Calculated properties

- ZrTiN2 (R-3m): revTPSS calculated band gap Eg 0.00 eV
- Au3CsO2 (P-3m1), on the lattice of CsAg3O2: GLLB-SC (remark: doubtful) directionally averaged hole effective mass (harmonic mean) 0.607 m0